Simulation summary

[r²SCAN+U] Fe(SO4)2 (No. 146): effective density of valence states at 300 K = 9.4e+20 per cm³, distance to the next valence band of its spin = 0.00 eV, distance to the valence top of the other spin = 0.20 eV
[DFT (r2SCAN)] Cu4Au4Al3 (No. 139): states at Fermi level with spin-orbit coupling = 0.25 per eV per atom